Calculated properties

Formula; Space group; Case; Theory; Remark; Result
orthorhombic WCrGe2Si2(010) surface; Amm2, No. 38; 4.6 Å thick; r²SCAN; doubtful; surface formation energy 1.85 J m⁻²
perovskite RbMnF3; Pm-3m; -; r²SCAN; not the ground state; calculated band gap 2.51 eV
orthorhombic ordered Cd0.8Zn0.2S0.6Se0.4; Imm2, No. 44; -; GGA-PBEsol; -; V/N 24.8 A^3/atom
Cs2Mg2Br3I3; P-6m2; Al substituting for Mg, 1 in 6; HSE; -; "calculated widest gap in the density of states around E_F 2.465 eV; calculated E_gap (HOMO-LUMO) 1.054 eV; total spin magnetic moment of the cell 1 μB; maximum local spin moment 0.298 μB"
orthorhombic CoP(100) surface; -; 12.5 Å thick; r²SCAN; -; surface formation energy 2.12 J m⁻²
trigonal TiSiC2; P3m1, No. 156; N-for-C substitution (site 8 of 8), 1 of 24 replaced; GGA-PBE; -; calculated E_gap (HOMO-LUMO) 0.000 eV
Ga2Al2N3As; Pm; C substituting for N (site 2 of 3), 16.7% C; GGA-PBEsol; -; mean density of states in a window of roughly ±0.4 eV centred on E_F 0.035 states/eV per atom
monoclinic As2S3; C2/m, No. 12; Sn-for-As substitution (3-fold site), doped with 8.33% tin; r²SCAN+D3(BJ); -; "unit-cell edge length a 13.28 Å; b lattice parameter 3.569 Å; cell length c 9.249 Å; doped-site bond distance d_avg, averaged over the 3 nearest neighbours 2.633 Å; atomic volume change ΔΩ/Ω_0 0.614 %"